Q: What does DFT (r2SCAN) give for Cd$_2$Au$_4$Ca [I4/mmm]?
A: The partial DOS of Ca 3d states at E$_F$ per eV and Ca atom is 0.32, the partial DOS of Au 5d states at E$_F$ per eV and Au atom is 0.042 and the partial DOS of Cd 4d states at E$_F$ per eV and Cd atom is 0.006.

Q: What does DFT (r2SCAN) give for Zn$_4$Ir$_3$Ni [I4/mmm]?
A: The partial DOS of Ni 3d states at E$_F$ per eV and Ni atom is 0.59, the partial DOS of Ir 5d states at E$_F$ per eV and Ir atom is 0.78 and the partial DOS of Zn 3d states at E$_F$ per eV and Zn atom is 0.025.

Q: What does DFT (r2SCAN) give for In$_4$IrNiSc$_2$ [Amm2]?
A: The partial DOS of Sc 3d states at E$_F$ per eV and Sc atom is 0.79, the partial DOS of Ni 3d states at E$_F$ per eV and Ni atom is 0.41, the partial DOS of Ir 5d states at E$_F$ per eV and Ir atom is 0.36, the partial DOS of In 5s states at E$_F$ per eV and In atom is 0.035 and the partial DOS of In 5p states at E$_F$ per eV and In atom is 0.35.

Q: What does DFT (r2SCAN) give for IrNiTiMg [F$\bar{4}$3m]?
A: The partial DOS of Ti 3d states at E$_F$ per eV and Ti atom is 0.77, the partial DOS of Ni 3d states at E$_F$ per eV and Ni atom is 0.93 and the partial DOS of Ir 5d states at E$_F$ per eV and Ir atom is 0.35.

Q: What does DFT (r2SCAN) give for GaZn$_2$PdMg [Cmcm]?
A: The partial DOS of Pd 4d states at E$_F$ per eV and Pd atom is 0.12, the partial DOS of Zn 3d states at E$_F$ per eV and Zn atom is 0.006, the partial DOS of Ga 4s states at E$_F$ per eV and Ga atom is 0.054 and the partial DOS of Ga 4p states at E$_F$ per eV and Ga atom is 0.46.

Q: What does r²SCAN+rVV10 give for Y$_5$BTe$_2$ [Pbam]?
A: The partial DOS of Y 4d states at E$_F$ per eV and Y atom is 0.79, the partial DOS of B 2p states at E$_F$ per eV and B atom is 0.19, the partial DOS of Te 5s states at E$_F$ per eV and Te atom is 0.005 and the partial DOS of Te 5p states at E$_F$ per eV and Te atom is 0.038.

Task: estimate the DFT (r2SCAN) result for HfTiAu6 [Pmm2].
Answer: partial DOS of Hf 5d states at E$_F$ per eV and Hf atom 0.76, partial DOS of Ti 3d states at E$_F$ per eV and Ti atom 1.19 and partial DOS of Au 5d states at E$_F$ per eV and Au atom 0.072

Task: estimate the DFT (r2SCAN) result for Ga$_2$IrRhCa [P4/nmm].
Answer: partial DOS of Ca 3d states at E$_F$ per eV and Ca atom 0.16, partial DOS of Rh 4d states at E$_F$ per eV and Rh atom 0.33, partial DOS of Ir 5d states at E$_F$ per eV and Ir atom 0.39, partial DOS of Ga 4s states at E$_F$ per eV and Ga atom 0.052 and partial DOS of Ga 4p states at E$_F$ per eV and Ga atom 0.29

Q: What does DFT (r2SCAN) give for VMn$_2$Tl$_3$Se$_6$ [C2/m]?
A: The partial DOS of Tl 6s states at E$_F$ per eV and Tl atom is 0.054, the partial DOS of Tl 6p states at E$_F$ per eV and Tl atom is 0.10, the partial DOS of Mn 3d states at E$_F$ per eV and Mn atom is 0.28, the partial DOS of V 3d states at E$_F$ per eV and V atom is 1.19 and the partial DOS of Se 4p states at E$_F$ per eV and Se atom is 0.35.

Q: What does DFT (r2SCAN) give for Ga$_3$Au$_5$Ca$_2$ [P$\bar{4}$m2]?
A: The partial DOS of Ca 3d states at E$_F$ per eV and Ca atom is 0.35, the partial DOS of Au 5d states at E$_F$ per eV and Au atom is 0.076, the partial DOS of Ga 4s states at E$_F$ per eV and Ga atom is 0.059 and the partial DOS of Ga 4p states at E$_F$ per eV and Ga atom is 0.29.

Task: estimate the DFT (r2SCAN) result for Zn$_4$AuPd$_5$ [P4/mmm].
Answer: partial DOS of Pd 4d states at E$_F$ per eV and Pd atom 0.13, partial DOS of Au 5d states at E$_F$ per eV and Au atom 0.12 and partial DOS of Zn 3d states at E$_F$ per eV and Zn atom 0.006

Q: What does DFT (r2SCAN) give for AgMgAs [Pnma]?
A: The partial DOS of Ag 4d states at E$_F$ per eV and Ag atom is 0.002, the partial DOS of As 4s states at E$_F$ per eV and As atom is 0.001 and the partial DOS of As 4p states at E$_F$ per eV and As atom is 0.016.

Q: What does DFT (r2SCAN) give for Cr3NiIr4 [I4/mmm]?
A: The partial DOS of Cr 3d states at E$_F$ per eV and Cr atom is 0.85, the partial DOS of Ni 3d states at E$_F$ per eV and Ni atom is 1.35 and the partial DOS of Ir 5d states at E$_F$ per eV and Ir atom is 0.86.

Task: estimate the DFT (r2SCAN) result for PdPtB [Pmn21].
Answer: partial DOS of Pd 4d states at E$_F$ per eV and Pd atom 0.15, partial DOS of Pt 5d states at E$_F$ per eV and Pt atom 0.17 and partial DOS of B 2p states at E$_F$ per eV and B atom 0.19

Task: estimate the DFT (r2SCAN) result for Ta2Pd9Te [P4/mmm].
Answer: partial DOS of Ta 5d states at E$_F$ per eV and Ta atom 0.33, partial DOS of Pd 4d states at E$_F$ per eV and Pd atom 0.10, partial DOS of Te 5s states at E$_F$ per eV and Te atom 0.061 and partial DOS of Te 5p states at E$_F$ per eV and Te atom 0.34

Q: What does DFT (r2SCAN) give for Sn$_2$AlPd$_6$ [P$\bar{6}$2m]?
A: The partial DOS of Pd 4d states at E$_F$ per eV and Pd atom is 0.20, the partial DOS of Al 3p states at E$_F$ per eV and Al atom is 0.31, the partial DOS of Sn 5s states at E$_F$ per eV and Sn atom is 0.084 and the partial DOS of Sn 5p states at E$_F$ per eV and Sn atom is 0.40.

Q: What does r²SCAN+rVV10 give for Bi$_5$Pt$_2$ [C2/c]?
A: The partial DOS of Pt 5d states at E$_F$ per eV and Pt atom is 0.17, the partial DOS of Bi 6s states at E$_F$ per eV and Bi atom is 0.036 and the partial DOS of Bi 6p states at E$_F$ per eV and Bi atom is 0.48.

Q: What does DFT (r2SCAN) give for Ag$_8$Sc$_3$ [C2/m]?
A: The partial DOS of Sc 3d states at E$_F$ per eV and Sc atom is 0.93 and the partial DOS of Ag 4d states at E$_F$ per eV and Ag atom is 0.046.

Q: What does DFT (r2SCAN) give for Co$_5$WMg$_2$B$_2$ [P4/mbm]?
A: The partial DOS of W 5d states at E$_F$ per eV and W atom is 0.89, the partial DOS of Co 3d states at E$_F$ per eV and Co atom is 0.54 and the partial DOS of B 2p states at E$_F$ per eV and B atom is 0.21.

Q: What does DFT (r2SCAN) give for Al$_{14}$Mg$_{13}$ [Im$\bar{3}$m]?
A: The partial DOS of Al 3p states at E$_F$ per eV and Al atom is 0.35.

Task: estimate the DFT (r2SCAN) result for MnYC$_2$ [P6$_3$/mmc].
Answer: partial DOS of Y 4d states at E$_F$ per eV and Y atom 0.33, partial DOS of Mn 3d states at E$_F$ per eV and Mn atom 0.45 and partial DOS of C 2p states at E$_F$ per eV and C atom 0.10

Q: What does DFT (r2SCAN) give for SnGaRu$_2$ [P4/mmm]?
A: The partial DOS of Ru 4d states at E$_F$ per eV and Ru atom is 0.53, the partial DOS of Ga 4s states at E$_F$ per eV and Ga atom is 0.038, the partial DOS of Ga 4p states at E$_F$ per eV and Ga atom is 0.091, the partial DOS of Sn 5s states at E$_F$ per eV and Sn atom is 0.030 and the partial DOS of Sn 5p states at E$_F$ per eV and Sn atom is 0.10.

Task: estimate the DFT (r2SCAN) result for ZnCo$_2$Y$_2$ [P4/mbm].
Answer: partial DOS of Y 4d states at E$_F$ per eV and Y atom 0.66, partial DOS of Co 3d states at E$_F$ per eV and Co atom 1.06 and partial DOS of Zn 3d states at E$_F$ per eV and Zn atom 0.011

Task: estimate the DFT (r2SCAN) result for Ag4Zn [I4/m].
Answer: partial DOS of Ag 4d states at E$_F$ per eV and Ag atom 0.038 and partial DOS of Zn 3d states at E$_F$ per eV and Zn atom 0.005